[CCSD(T)//PBE0-D3(BJ)] gas-phase reaction cyclo[CH(CH(CH3)2)CH2CH2CH(CH3)CH2CH2] → cyclo[C(CH3)CH2CH2CH(CH(CH3)2)CH2CH] + H2 (remark: not checked against measurements): enthalpy of reaction at 298 K = 106.5 kJ mol⁻¹
[rev-vdW-DF2] Mo(N(CH3)2)4 adsorbed on Mo(110) precovered with 4.6 NH per nm², A = 1.75 nm²: shortest bond from adsorbate Mo to surface Mo = 2.64 Å, nearest surface Mo distance from adsorbate N = 2.19 Å, maximum Mo-N bond length within the adsorbate = 2.20 Å, maximum C-N bond length within the adsorbate = 1.48 Å
[ωB97M-V/C-PCM//B3LYP-D4] the aqueous reaction HF + Si(OH)3(CH2Cl) → CH3Cl + SiF(OH)3, undissociated molecules at 1 mol/L in pure water, no explicit solvent (remark: checked against only a few measurements): reaction Gibbs energy ΔrG at 25 °C = -150.0 kJ mol⁻¹
[r²SCAN on r²SCAN+rVV10 geometries] a-C:H with 36 at.% H (modeled as C96H54), reaction C=C + HF → C(F)-CH of one molecule with one C=C bond, at one 1.35 Å bond picked as typical, with the attacked C bonded to 3 C, and the double bond's other C to 1 H and 2 C at angles of 120° and 124° to the bond (remark: not checked against measurements; the glass is a bond-switching model): relative energy ΔE of the reactant complex (free gas + empty glass = 0) = -0.27 eV
[r²SCAN on r²SCAN+rVV10 geometries] Si32C16O48H32 supercell representing OSG (SiCOH) with one CH2 bridge per three oxygen bridges, reaction Si-O + H2O → Si-OH + H-O of one molecule with one Si-O bond, site selected as typical, Si–O distance 1.63 Å, first shell of 2 O and 2 C for the attacked Si and 2 Si for the leaving O, Si–O–Si = 145° (remark: barely checked against measurements; the glass is a bond-switching model; probably about 0.2 eV too low, to judge by coupled cluster on molecules): energy of the transition state with respect to the separated reactants (free molecule and glass) = 1.60 eV, activation energy Ea from the lowest-energy pre-reaction state at the bond = 1.99 eV
[scalar-relativistic LDA] an isolated pair of neutral Zr atoms, lowest electronic state found, spin-unrestricted (remark: unlike r2SCAN's): Nα − Nβ at R = 1.8 Å = 2
[rev-vdW-DF2 on r²SCAN+rVV10 geometries] one Ag atom on free-standing pristine monolayer 1H-WS2 (remark: not checked against measurements): Eb for penetration through the sheet, from the landing site = 7.40 eV
[HSE06 hybrid DFT] cristobalite-like germanium diselenide [I-42d], sodium on the germanium site (remark: this charge state isn't settled): r_min(Na–Se), charge state q = +3 = 2.89 Å, off-center displacement of Na (charge state +3) = 1.77 Å, r_min(Na–Se), charge state q = +1 = 2.70 Å, off-center displacement of Na (charge state +1) = 1.92 Å, r_min(Na–Se), charge state q = 0 = 2.71 Å, off-center displacement of Na (charge state 0) = 1.95 Å